DFT results

rutile-type calcium dibromide, neutral Cu in an interstitial position, 24-atom cell, Br-rich by MACE-MPA-0 (machine-learned potential) → formation energy 2.2 eV
fcc cobalt metal(111) surface, 22.0 Å film by GGA-PBE → net spin moment 1.6 μB/atom
Bi<sub>4</sub>Sb<sub>2</sub>Te<sub>9</sub> [No. 12], two-dimensional crystal, 2 layers by PBE+D3(BJ) → calculated direct gap E<sub>g</sub>,dir 0.520 eV
CdO [P42/mnm], F substituting for O, 1 in 16 by GGA-PBE → a 6.258 Å, c-axis lattice parameter 3.685 Å, average distance from the dopant site to its 4 nearest neighbors 2.427 Å, per-atom volume change ΔV/V<sub>0</sub> 1.258 %
nickel cobalt sulphide [No. 141], Pb dopant on a Co site, 1 in 8 by RPBE (remark: doubtful: it includes the strain energy of another functional's geometry) → substitution energy E<sub>sub</sub> 2.4 eV
Al2PAs [R-3m], neutral P-on-Al antisite, 52-atom cell by GGA-PBE → electronic density of states near the Fermi level (within about 0.4 eV) 0.318 states/eV per atom
Hf<sub>3</sub>CN<sub>2</sub>(010) surface [No. 71], 6.9 Å film by revPBE → electronic density of states near the Fermi level (within about 0.2 eV) 0.256 states/eV per atom
HfZrSi2SeS [Imm2] by GGA-PBEsol → atomic volume 17 Å^3/atom
InAl<sub>4</sub>P<sub>3</sub>As<sub>2</sub> [No. 8], neutral P vacancy defect (site 3 of 3), 30-atom cell by WC → calculated widest band gap in the vicinity of the Fermi level 0.507 eV, calculated energy gap between occupied and unoccupied states 0.000 eV
N-phase sodium metaniobate(11-20) surface, 10.8 Å film by DFT-LDA → nearest-neighbor distance averaged over all atoms 1.950 Å, film thickness measured between the outermost atomic centers 10.06 Å, minimum interatomic distance 1.776 Å
HfZr<sub>2</sub>N<sub>3</sub> [No. 164], F dopant on a N site (next to 6 Zr), 16.7% F by PBE+SOC → electronic density of states near the Fermi level (within about 0.4 eV) 0.388 states/eV per atom
Cd3SeS2 [Cmc21] by DFT-LDA → calculated widest band gap in the vicinity of the Fermi level 0.755 eV, calculated energy gap between occupied and unoccupied states 0.755 eV